Calculated properties

| Formula | Symmetry | System | Functional | Result |
|---|---|---|---|---|
| NiCrSi | Pnma, #62 | double counting: fixed, bands: pbesol, kelvin: 600 | PBEsol+DMFT at 600 K with a fixed double counting, paramagnetic | paramagnetic DMFT band gap 0.0 eV; largest dynamically screened local magnetic moment along a single axis in the paramagnetic phase (DMFT) 2.73 μ_B; largest instantaneous local magnetic moment along one axis from DMFT 3.20 μ_B |
| Fe₃C₄H₆S₃ | C2/m, #12 | double counting: fixed, bands: pbesol, kelvin: 600 | PBEsol+DMFT at 600 K with a fixed double counting, paramagnetic | paramagnetic DMFT band gap 0.0 eV; DMFT mass enhancement 1/Z 1.44; DMFT Sommerfeld coefficient per mole of formula units 9.9 mJ/(mol K²); largest dynamically screened local magnetic moment along a single axis in the paramagnetic phase (DMFT) 0.26 μ_B; largest instantaneous local magnetic moment along one axis from DMFT 1.80 μ_B |